Task: estimate the r²SCAN result for Nb3Se2 in I4/mmm.
Answer: lowest principal value of ρ_e-ph at 300 K from the r2SCAN functional 18.95 μΩ-cm

Q: What does r²SCAN give for CdNpO4 in Cmmm?
A: The cell volume per atom is 14 Å³ per atom.

Task: estimate the HSE06 result for ZrCuSiAs-type ZnLaAsO.
Answer: heat of formation -2.0 eV/atom

Task: estimate the r2SCAN, from the Fermi surface result for GeNb5Se8 in C2/m.
Answer: mean intraband plasma frequency 1.72 eV

Q: What does HSE06 give for InZn2PN4 in Pmn2_1?
A: The computed E_g^dir is 2.83 eV.

Q: What does r²SCAN give for Co2Lu3Ge7 in Cmmm?
A: The cell volume per atom is 17 Å³ per atom.

Task: estimate the r2SCAN, for the best-conducting or the mean polarisation result for Ru2Ba3O9 in R-3c.
Answer: lowest plasmon energy ħω_p (highest-conductivity or averaged polarization) 1.07 eV

Task: estimate the Boltzmann equation in PET-MAD, on a structure that the potential relaxed and DFT didn't result for Zn2TeO5 in C2/c (temperature: 300).
Answer: average phonon thermal conductivity at 300 K from Boltzmann transport with an ML potential 2.97 W m⁻¹ K⁻¹, κ_L along the highest-κ_L direction (BTE, MLIP, 300 K) 3.87 W m⁻¹ K⁻¹, smallest principal value of the MLIP-based BTE lattice thermal conductivity tensor at 300 K 2.37 W m⁻¹ K⁻¹, ratio of maximum to minimum directional lattice thermal conductivity at 300 K from the Boltzmann transport equation with a machine learning interatomic potential 1.63, average lattice thermal conductivity without isotope scattering at 300 K from the Boltzmann transport equation with a machine-learned interatomic potential 2.99 W m⁻¹ K⁻¹ and average phonon linewidth-to-frequency ratio at 300 K from the Boltzmann transport equation with a machine-learned interatomic potential 3.29 %

Q: What does r²SCAN give for a (111)-oriented surface of Ga16Co3Y4 in P4/mmm (spin-paired calculation)?
A: The workfunction is 3.8 eV.

Task: estimate the DD-r2SCANH with spin-orbit coupling result for CuCd2GaTe4 in I-42m.
Answer: computed band-gap energy 1.1 eV

Task: estimate the r²SCAN result for NbRh7 in Fm-3m.
Answer: cell volume per atom 14 Å³ per atom

Q: What does r²SCAN give for a (10-3)-oriented surface of Ni4Ge3Si in P2_1/m (spin-paired calculation)?
A: The workfunction is 4.7 eV.

Task: estimate the r2SCAN+rVV10 result for a (10-11)-oriented surface of 1T-lithium titanium disulfide.
Answer: specific surface energy 0.8 J m-2

Task: estimate the HSE06 result for Sn2Zn2AsP3 in C2.
Answer: computed E_g^dir 1.40 eV, mass per unit volume 4.75 g/cm^3 and energy above the lowest-energy combination of other phases 3 meV per atom

Q: What does HSE06 give for SnZnMgO4 in Imma?
A: The net spin moment is 0.0 μB per atom.

Task: estimate the r2SCAN+rVV10 result for Hg4K3F12 in Pm.
Answer: net spin moment 0.0 μB per atom